Computed values

binary-encounter-Bethe (BEB) theory on G0W0 levels//ωB97X-D3(BJ) run on gaseous Zr(NEtMe), name: (ethylmethylamido)zirconium (remark: not checked against measurements; a ground state's spin is unsure) finished: total electron-impact ionization cross section at 8 eV = 1.99 Å², total electron-impact ionization cross section at 10 eV = 3.76 Å², total electron-impact ionization cross section at 12 eV = 5.31 Å², total electron-impact ionization cross section at 15 eV = 7.52 Å², total electron-impact ionization cross section at 20 eV = 11.2 Å², total electron-impact ionization cross section at 30 eV = 15.7 Å²
ωB97M-V//r2SCAN+rVV10 run on methyl alcohol adsorbed on a bare (110)-oriented InAs substrate, non-dissociative adsorption, θ = 0.64 nm⁻² (remark: the same calculation in r2SCAN+rVV10 missed its lab check) finished: E_ad (negative values indicate attraction to the surface) = -0.93 eV
HSE06 run on regular Si-O bond near the a-Al2O3/a-SiO2 interface, 0.4 Å into the amorphous Al2O3 from interface 1, total charge 0, reaction: Si-O + H2O → Si-OH + H-O (remark: one path at one site in one model; not checked against measurements) finished: transition-state energy relative to the isolated neutral site and gas-phase H2O = 2.03 eV, final-state energy on the reaction path, measured from the unreacted neutral site and isolated H2O = 0.13 eV
PBEsol run on HfO2:La (6.25 cat%) in the monoclinic P21/c phase with compensating V_O on 1.56% of sites, Hf30La2O63 SQS supercell, one configuration, matched to the polar phase's (111) plane at +3% biaxial strain, own lowest-energy orientation (remark: not checked against measurements) finished: energy relative to the polar o-phase (Pca2_1) film = -42.7 meV per formula unit
HSE06 ΔSCF on r2SCAN+rVV10 geometries run on amorphous SiO2 with 4.1 OH groups/nm², C atom (in C3H7O2V; bonded to H, O and 2 C) of the adsorbed product of the step O-H* + O-VO(OiPr)2* → (O)2VO(OiPr)* + iPrOH (earlier: VO(OiPr)3 binds at O-H and loses OiPr as iPrOH), adsorbate coverage of 0.69 per nm² (remark: its lab check passed, but had no case like this; one small patch, and a learned potential made the glass; the surface is metastable, as it has a lower form; the product may have lower forms) finished: E_B(C 1s) (adsorbate-free surface E_vac = 0, calibrated to one experimental line) = 292.59 eV
r2SCAN+rVV10//rev-vdW-DF2 run on adsorbed RuCl4 on Ru(0001) with preadsorbed Zn at 15.7 atoms/nm², simulation cell of 1.02 nm² in the surface plane (remark: the same calculation in rev-vdW-DF2 missed its lab check on clean surfaces; may be bound too weakly, as this method favours another spin) finished: adsorption energy, with more negative values meaning stronger binding = -4.42 eV
r²SCAN run on magnesium monoxide, complex formed by Al replacing Mg and the Mg vacancy, charge -1, atom: O with 5 Mg at 1.98 to 2.05 Å, 2.2 Å from the defect finished: ground-state Bader charge of O = -1.64 e, change in O Bader charge relative to the perfect crystal = 0.03 e
RPBE//r2SCAN+rVV10 run on hydroxylated bixbyite In2O3(111), with 3.4 bridging OH per nm², reaction O-H* + SnI4 → O-SnI3* + HI (first ligand exchange), 1.78 nm² cell (remark: r2SCAN+rVV10 missed its lab check on barriers; a lower path may exist; the saddle may be that of another motion) finished: E_a from the adsorbed state = 1.24 eV, ΔE_TS with reactants at infinite separation as reference = 1.61 eV, reverse barrier (largest rise from a minimum to a saddle) = 0.14 eV, E_a,overall incl. desorption (largest energy increase from any state to a later one) = 1.61 eV